## Ba2Sr5Mg [Pbam]
r2SCAN meta-GGA results
net spin moment: 0.01 Bohr magnetons per atom

## MnRh3Ga4 [#123]
r2SCAN meta-GGA results
interband ε_2 at 0.5 eV: 46
interband ε_2 at 0.75 eV: 36
interband ε_2 at 1 eV: 40
interband ε_2 at 1.25 eV: 26
interband ε_2 at 1.5 eV: 22
interband ε_2 at 2 eV: 16